crystal	system	functional	remark	¹⁷O NMR quadrupolar coupling parameter C_Q [MHz]
amorphous InGaZnO4 of low density (4.75 g/cm³)	O atom (bonded to 1 In, 1 Ga and 1 Zn; 2.90 Å from the defect) at an O vacancy holding one H (charge +1; as H on metal; the missing O was bonded to 2 In, 1 Ga and 1 Zn; nearest metals Ga at 2.0 Å, In at 2.0 Å, In at 2.5 Å, Zn at 2.8 Å and Zn at 3.5 Å)	LAK on r2SCAN geometries	such values missed their lab check; a learned potential made the glass	6.05